Relaxed structures from a DFT study of Hf on W's site at the 1/2⟨111⟩ 71° mixed dislocation in W (Im-3m)

They can include metastable forms and reference structures, such as a clean host or a free molecule. Learned potentials proposed many of the starting structures, and made any amorphous part.

The defect in the dipole's cell (HfW608), relaxed in PBEsol with the first 420 atoms held:
609
Lattice="37.532 0 -0.4553 1.2473 31.2353 0.4388 0 0 8.1959" pbc="T T T"
W 36.922 8.81 -0.157
W 33.022 10.916 -0.154
W 36.726 13.341 -0.213
W 33.29 2.059 -0.055
W 29.279 4.149 -0.1
W 21.42 4.219 -0.142
W 37.208 4.397 -0.07
W 25.363 6.362 -0.116
W 33.159 6.452 -0.11
W 17.566 6.561 -0.118
W 29.231 8.595 -0.12
W 21.526 8.669 -0.101
W 25.385 10.83 -0.106
W 17.797 11.057 -0.054
W 29.192 13.066 -0.135
W 21.614 13.177 -0.065
W 37.399 0.061 0.01
W 13.908 8.953 -0.039
W 6.756 9.249 0.12
W 10.371 11.446 0.058
W 6.653 13.708 0.131
W 2.994 11.273 0.212
W 3.523 6.744 0.343
W 3.838 2.419 0.469
W 7.911 0.322 0.568
W 7.907 4.784 0.565
W 15.943 0.062 0.672
W 11.978 2.424 0.666
W 35.546 11.012 0.735
W 35.432 15.554 0.689
W 24.043 4.155 0.781
W 31.907 4.207 0.823
W 16.131 4.413 0.751
W 27.957 6.356 0.797
W 20.171 6.474 0.792
W 35.771 6.537 0.798
W 12.288 6.76 0.789
W 24.091 8.611 0.802
W 31.803 8.641 0.783
W 16.423 8.842 0.838
W 27.934 10.818 0.79
W 20.313 10.959 0.836
W 24.13 13.098 0.822
W 31.718 13.124 0.751
W 35.968 2.169 0.872
W 12.826 11.303 0.92
W 16.62 13.393 0.892
W 16.709 17.959 0.935
W 9.076 9.259 1.008
W 9.16 13.718 0.997
W 12.926 15.843 0.955
W 9.161 18.182 1.005
W 5.337 20.39 1.029
W 12.977 20.359 0.983
W 1.452 22.523 1.033
W 9.16 22.655 1.008
W 13.052 24.835 1.013
W 5.264 24.85 1.003
W 1.271 26.945 0.972
W 9.16 27.111 1.008
W 5.193 29.272 0.968
W 13.122 29.267 1.047
W 5.451 11.428 1.072
W 1.678 13.475 1.123
W 5.385 15.907 1.051
W 1.591 18.018 1.079
W 1.912 8.925 1.174
W 2.36 4.516 1.311
W 6.277 6.861 1.318
W 2.561 0.18 1.399
W 6.558 2.53 1.437
W 37.383 29.07 1.386
W 10.575 0.283 1.526
W 37.806 20.226 1.523
W 37.581 24.701 1.46
W 14.682 2.297 1.61
W 10.719 4.663 1.593
W 34.229 13.221 1.635
W 37.92 15.684 1.569
W 26.66 4.128 1.707
W 18.784 4.309 1.671
W 34.549 4.293 1.742
W 22.768 6.404 1.702
W 30.556 6.389 1.712
W 14.949 6.658 1.708
W 26.66 8.584 1.707
W 18.968 8.748 1.732
W 34.368 8.715 1.682
W 30.483 10.849 1.685
W 22.843 10.88 1.731
W 26.659 13.057 1.709
W 11.452 9.096 1.848
W 15.3 11.17 1.795
W 19.111 13.28 1.779
W 15.421 15.735 1.838
W 7.911 11.514 1.931
W 11.654 13.638 1.864
W 7.902 15.95 1.929
W 11.69 18.141 1.892
W 15.507 20.279 1.878
W 7.886 20.421 1.924
W 4.017 22.598 1.932
W 11.729 22.629 1.912
W 7.863 24.883 1.917
W 3.912 27.032 1.891
W 11.777 27.084 1.933
W 7.839 29.327 1.903
W 4.376 9.074 2.019
W 4.16 13.613 1.998
W 4.102 18.114 1.963
W 15.78 29.173 1.978
W 0.517 11.131 2.072
W 0.861 6.637 2.158
W 35.952 31.177 2.249
W 5.245 0.282 2.342
W 1.129 2.289 2.257
W 5.096 4.655 2.27
W 9.261 2.533 2.429
W 13.256 0.18 2.469
W 17.369 2.176 2.541
W 9.531 6.867 2.54
W 36.726 13.341 2.519
W 32.94 15.429 2.542
W 36.627 17.897 2.471
W 29.279 4.149 2.632
W 21.42 4.219 2.59
W 13.451 4.529 2.555
W 25.363 6.362 2.616
W 33.159 6.452 2.622
W 17.566 6.561 2.614
W 29.231 8.595 2.612
W 21.526 8.669 2.631
W 36.922 8.81 2.575
W 25.385 10.83 2.626
W 33.022 10.916 2.578
W 29.192 13.066 2.597
W 37.399 0.061 2.742
W 33.29 2.059 2.677
W 37.208 4.397 2.662
W 13.908 8.953 2.693
W 17.797 11.057 2.678
W 21.614 13.177 2.667
W 14.137 13.515 2.74
W 17.91 15.619 2.723
W 10.371 11.446 2.79
W 10.42 15.925 2.807
W 14.206 18.062 2.78
W 6.628 18.173 2.849
W 10.435 20.409 2.82
W 6.588 22.644 2.835
W 14.294 22.57 2.815
W 2.66 24.786 2.824
W 10.456 24.877 2.831
W 6.541 27.09 2.815
W 2.529 29.18 2.769
W 10.478 29.326 2.844
W 6.756 9.249 2.852
W 2.994 11.273 2.944
W 6.653 13.708 2.863
W 2.88 15.809 2.904
W 2.798 20.323 2.869
W 14.401 27.02 2.856
W 3.523 6.744 3.075
W 3.838 2.419 3.201
W 7.911 0.322 3.3
W 7.907 4.784 3.297
W 15.943 0.062 3.404
W 11.978 2.424 3.398
W 35.432 15.554 3.421
W 24.043 4.155 3.513
W 16.131 4.413 3.483
W 27.957 6.356 3.529
W 20.171 6.474 3.524
W 35.771 6.537 3.53
W 12.288 6.76 3.521
W 24.091 8.611 3.534
W 31.803 8.641 3.515
W 27.934 10.818 3.522
W 35.546 11.012 3.467
W 31.718 13.124 3.483
W 35.968 2.169 3.604
W 31.907 4.207 3.555
W 16.423 8.842 3.57
W 20.313 10.959 3.568
W 24.13 13.098 3.554
W 16.62 13.393 3.624
W 9.076 9.259 3.741
W 12.826 11.303 3.652
W 9.16 13.718 3.729
W 12.926 15.843 3.687
W 16.709 17.959 3.667
W 9.161 18.182 3.737
W 12.977 20.359 3.715
W 9.16 22.655 3.74
W 13.052 24.835 3.745
W 5.264 24.85 3.735
W 1.271 26.945 3.704
W 9.16 27.111 3.74
W 5.193 29.272 3.7
W 5.451 11.428 3.804
W 5.385 15.907 3.783
W 1.591 18.018 3.811
W 5.337 20.39 3.761
W 1.452 22.523 3.765
W 13.122 29.267 3.779
W 1.912 8.925 3.906
W 1.678 13.475 3.855
W 2.36 4.516 4.043
W 6.277 6.861 4.05
W 2.561 0.18 4.131
W 37.383 29.07 4.118
W 6.558 2.53 4.169
W 37.581 24.701 4.192
W 10.576 0.283 4.258
W 14.682 2.297 4.342
W 10.719 4.663 4.325
W 37.92 15.684 4.301
W 37.806 20.226 4.255
W 26.66 4.128 4.439
W 18.784 4.309 4.403
W 22.768 6.404 4.434
W 30.556 6.389 4.444
W 14.949 6.658 4.44
W 26.66 8.584 4.439
W 34.368 8.715 4.414
W 30.483 10.849 4.417
W 26.659 13.057 4.441
W 34.229 13.221 4.367
W 34.549 4.293 4.474
W 18.968 8.748 4.464
W 22.843 10.88 4.463
W 15.3 11.17 4.526
W 19.111 13.28 4.511
W 11.452 9.096 4.58
W 11.655 13.638 4.596
W 15.421 15.735 4.57
W 11.69 18.141 4.624
W 15.507 20.279 4.61
W 11.729 22.629 4.644
W 7.863 24.883 4.649
W 3.912 27.032 4.623
W 7.839 29.327 4.635
W 7.911 11.514 4.663
W 4.16 13.613 4.73
W 7.902 15.95 4.661
W 4.102 18.114 4.695
W 7.886 20.421 4.656
W 4.017 22.598 4.664
W 11.777 27.084 4.665
W 15.78 29.173 4.71
W 4.376 9.074 4.751
W 0.517 11.131 4.804
W 0.861 6.637 4.89
W 1.129 2.289 4.989
W 5.096 4.655 5.002
W 35.952 31.177 4.981
W 5.245 0.282 5.074
W 13.256 0.18 5.201
W 9.261 2.533 5.161
W 36.627 17.897 5.203
W 17.369 2.176 5.273
W 21.42 4.219 5.322
W 13.451 4.529 5.287
W 25.363 6.362 5.348
W 17.566 6.561 5.346
W 9.53 6.866 5.272
W 29.231 8.595 5.344
W 36.922 8.81 5.307
W 33.022 10.916 5.31
W 29.192 13.066 5.329
W 36.726 13.341 5.251
W 32.94 15.429 5.274
W 33.29 2.059 5.409
W 29.279 4.149 5.364
W 37.207 4.397 5.394
W 33.159 6.452 5.354
W 21.526 8.669 5.363
W 13.908 8.953 5.425
W 25.385 10.83 5.358
W 17.797 11.057 5.41
W 21.614 13.177 5.399
W 37.399 0.061 5.474
W 10.371 11.446 5.522
W 14.137 13.515 5.472
W 17.91 15.619 5.455
W 10.42 15.925 5.539
W 14.206 18.062 5.511
W 14.294 22.57 5.547
W 6.541 27.09 5.547
W 2.529 29.18 5.501
W 6.756 9.249 5.584
W 6.653 13.708 5.595
W 2.88 15.809 5.636
W 6.628 18.173 5.581
W 2.798 20.323 5.601
W 10.435 20.409 5.552
W 6.588 22.644 5.567
W 2.66 24.786 5.556
W 10.456 24.877 5.563
W 14.401 27.02 5.588
W 10.478 29.326 5.576
W 2.994 11.273 5.676
W 3.523 6.744 5.807
W 3.838 2.419 5.933
W 7.911 0.322 6.032
W 7.907 4.784 6.029
W 15.943 0.062 6.136
W 11.978 2.424 6.13
W 24.043 4.155 6.245
W 16.131 4.413 6.215
W 31.803 8.641 6.246
W 35.546 11.012 6.199
W 31.718 13.124 6.215
W 35.432 15.554 6.153
W 35.968 2.169 6.336
W 31.907 4.207 6.287
W 27.957 6.356 6.261
W 20.171 6.474 6.256
W 35.771 6.537 6.262
W 12.288 6.76 6.253
W 24.091 8.611 6.266
W 16.423 8.842 6.302
W 27.934 10.818 6.254
W 20.313 10.959 6.3
W 24.13 13.098 6.286
W 12.826 11.303 6.384
W 16.62 13.393 6.356
W 12.926 15.843 6.419
W 16.709 17.959 6.399
W 12.977 20.359 6.447
W 1.271 26.945 6.436
W 5.193 29.272 6.432
W 9.076 9.26 6.472
W 5.451 11.428 6.536
W 9.16 13.718 6.46
W 5.385 15.907 6.515
W 1.591 18.018 6.543
W 9.161 18.182 6.469
W 5.337 20.39 6.493
W 1.452 22.523 6.497
W 9.16 22.655 6.472
W 13.052 24.835 6.477
W 5.264 24.85 6.467
W 9.16 27.111 6.472
W 13.122 29.267 6.511
W 1.912 8.925 6.638
W 1.678 13.475 6.587
W 2.36 4.516 6.775
W 6.277 6.861 6.782
W 2.561 0.18 6.863
W 6.558 2.53 6.901
W 37.581 24.701 6.924
W 37.383 29.07 6.85
W 10.575 0.283 6.99
W 37.92 15.684 7.033
W 37.806 20.226 6.987
W 14.682 2.297 7.074
W 18.784 4.309 7.135
W 10.719 4.663 7.057
W 34.368 8.715 7.146
W 30.483 10.849 7.149
W 34.229 13.221 7.099
W 26.66 4.128 7.171
W 34.549 4.293 7.206
W 22.768 6.404 7.166
W 30.556 6.389 7.176
W 14.949 6.658 7.172
W 26.66 8.584 7.171
W 18.968 8.748 7.196
W 22.843 10.88 7.195
W 26.659 13.057 7.173
W 19.111 13.28 7.243
W 11.452 9.096 7.312
W 15.3 11.17 7.259
W 11.654 13.638 7.328
W 15.421 15.735 7.302
W 15.507 20.279 7.342
W 7.911 11.514 7.395
W 7.902 15.95 7.393
W 4.102 18.114 7.427
W 11.69 18.141 7.356
W 7.886 20.421 7.388
W 4.017 22.598 7.396
W 11.729 22.629 7.376
W 7.863 24.883 7.381
W 3.912 27.032 7.355
W 11.777 27.084 7.397
W 15.78 29.173 7.442
W 7.839 29.327 7.367
W 4.376 9.074 7.483
W 0.517 11.131 7.536
W 4.16 13.613 7.462
W 0.861 6.637 7.622
W 1.129 2.289 7.721
W 5.096 4.655 7.734
W 35.952 31.177 7.713
W 5.245 0.282 7.806
W 13.256 0.18 7.933
W 9.261 2.532 7.893
W 36.627 17.897 7.935
W 17.369 2.176 8.005
W 13.451 4.529 8.019
W 9.531 6.866 8.004
W 32.94 15.429 8.006
W 14.137 13.515 8.204
W 17.91 15.619 8.187
W 14.206 18.062 8.244
W 2.529 29.18 8.234
W 10.42 15.925 8.271
W 6.628 18.173 8.313
W 2.798 20.323 8.333
W 10.435 20.409 8.284
W 6.588 22.644 8.299
W 14.294 22.57 8.279
W 2.66 24.786 8.288
W 10.456 24.877 8.295
W 14.401 27.02 8.32
W 6.541 27.09 8.279
W 10.478 29.326 8.308
W 2.88 15.809 8.368
W 25.341 1.914 -0.129
Hf 26.438 24.335 0.195
W 22.369 26.708 0.159
W 22.566 31.057 0.247
W 26.564 28.715 0.291
W 30.58 30.963 0.373
W 30.747 26.596 0.452
W 34.696 28.952 0.458
W 35.301 20.108 0.641
W 34.962 24.602 0.555
W 20.04 2.066 0.736
W 31.66 17.629 0.715
W 31.435 22.172 0.686
W 27.981 1.914 0.812
W 27.92 15.285 0.783
W 24.161 17.589 0.849
W 27.91 19.711 0.782
W 20.398 15.502 0.875
W 20.516 20.066 0.919
W 24.354 22.13 0.869
W 16.851 22.491 0.982
W 20.868 24.58 1.011
W 17.037 26.93 1.043
W 25.095 26.6 1.141
W 21.14 28.942 1.103
W 25.245 30.956 1.19
W 29.279 28.727 1.29
W 33.263 31.063 1.317
W 29.575 24.395 1.407
W 33.469 26.726 1.405
W 33.904 22.315 1.537
W 34.142 17.765 1.59
W 30.364 19.82 1.638
W 22.699 1.972 1.667
W 30.628 1.97 1.747
W 30.437 15.331 1.662
W 26.66 17.51 1.716
W 26.713 21.92 1.719
W 22.892 15.391 1.758
W 19.198 17.844 1.822
W 22.99 19.929 1.794
W 19.394 22.396 1.877
W 23.537 24.479 1.924
W 15.65 24.766 1.923
W 19.689 26.826 1.964
W 23.844 28.811 2.047
W 19.877 31.177 2.042
W 27.937 26.473 2.165
W 27.912 30.921 2.15
W 36.147 26.842 2.33
W 31.991 28.829 2.25
W 36.429 22.428 2.415
W 32.307 24.498 2.372
W 32.822 19.97 2.5
W 25.341 1.914 2.604
W 25.4 15.308 2.639
W 29.169 17.527 2.58
W 29.047 22.008 2.586
W 21.679 17.719 2.705
W 25.442 19.768 2.657
W 18.022 20.182 2.768
W 21.905 22.284 2.757
W 18.252 24.678 2.832
W 22.367 26.708 2.893
W 18.453 29.062 2.906
W 26.304 24.374 2.973
W 26.568 28.713 3.025
W 22.564 31.06 2.978
W 30.581 30.965 3.107
W 30.744 26.597 3.186
W 34.695 28.952 3.19
W 34.962 24.602 3.287
W 31.661 17.629 3.446
W 35.302 20.108 3.373
W 31.434 22.172 3.419
W 27.981 1.916 3.543
W 20.041 2.065 3.468
W 27.92 15.284 3.515
W 27.911 19.712 3.514
W 20.398 15.502 3.607
W 24.161 17.588 3.58
W 20.516 20.067 3.65
W 24.357 22.135 3.603
W 16.851 22.491 3.714
W 20.871 24.58 3.741
W 17.036 26.931 3.775
W 21.139 28.943 3.834
W 25.1 26.586 3.862
W 25.245 30.957 3.921
W 29.271 28.718 4.018
W 33.265 31.064 4.048
W 29.565 24.389 4.136
W 33.468 26.726 4.136
W 34.141 17.765 4.322
W 33.905 22.315 4.268
W 22.699 1.972 4.4
W 30.437 15.331 4.394
W 26.661 17.51 4.448
W 30.365 19.818 4.371
W 26.734 21.936 4.432
W 30.628 1.97 4.48
W 22.891 15.39 4.49
W 22.988 19.929 4.524
W 19.198 17.844 4.554
W 19.394 22.397 4.609
W 23.525 24.478 4.658
W 15.65 24.766 4.655
W 19.689 26.825 4.697
W 23.845 28.813 4.781
W 19.877 31.177 4.775
W 27.929 26.464 4.885
W 27.914 30.919 4.883
W 31.991 28.831 4.983
W 36.43 22.427 5.147
W 32.307 24.497 5.102
W 36.147 26.842 5.062
W 32.823 19.969 5.232
W 25.342 1.913 5.335
W 29.169 17.524 5.311
W 29.054 22.005 5.323
W 25.4 15.308 5.371
W 21.679 17.718 5.437
W 25.436 19.766 5.381
W 18.022 20.182 5.5
W 21.91 22.281 5.486
W 26.304 24.343 5.589
W 18.253 24.678 5.564
W 22.369 26.713 5.621
W 18.452 29.062 5.637
W 22.565 31.059 5.71
W 26.56 28.713 5.751
W 30.582 30.969 5.836
W 30.749 26.595 5.91
W 34.695 28.952 5.921
W 34.964 24.602 6.019
W 35.302 20.108 6.105
W 20.041 2.065 6.201
W 27.92 15.285 6.248
W 31.661 17.629 6.179
W 27.908 19.712 6.244
W 31.437 22.171 6.155
W 27.981 1.915 6.276
W 20.398 15.502 6.34
W 24.161 17.589 6.312
W 24.363 22.141 6.336
W 20.516 20.066 6.382
W 16.851 22.491 6.446
W 20.874 24.58 6.473
W 17.036 26.93 6.508
W 25.111 26.559 6.592
W 21.139 28.942 6.567
W 29.275 28.718 6.75
W 25.246 30.957 6.653
W 33.264 31.064 6.781
W 29.564 24.397 6.867
W 33.468 26.726 6.869
W 33.907 22.314 7
W 22.698 1.971 7.132
W 30.437 15.33 7.126
W 34.142 17.765 7.054
W 30.364 19.817 7.103
W 26.735 21.895 7.143
W 30.629 1.971 7.212
W 22.892 15.391 7.222
W 26.659 17.51 7.179
W 19.198 17.844 7.285
W 22.988 19.927 7.255
W 19.395 22.396 7.339
W 23.511 24.472 7.384
W 15.649 24.765 7.387
W 19.691 26.826 7.428
W 23.843 28.814 7.51
W 19.878 31.177 7.507
W 27.98 26.53 7.6
W 27.912 30.921 7.614
W 31.992 28.829 7.713
W 32.312 24.497 7.835
W 36.148 26.842 7.794
W 36.43 22.428 7.879
W 29.168 17.528 8.043
W 32.822 19.969 7.964
W 25.4 15.308 8.103
W 25.437 19.764 8.118
W 29.042 22.01 8.056
W 21.68 17.719 8.169
W 18.022 20.182 8.232
W 21.904 22.279 8.219
W 18.255 24.678 8.295
W 18.452 29.063 8.369
